DFT results

## Fe4Sb2SeTe in P-6m2, 1 + 1 superlattice
DFT (r2SCAN) results
net magnetization: 0.99 μB per atom

## Br3CsV in P63/mmc
RPBE results
remark: not the ground state
net magnetization: 0.60 μB per atom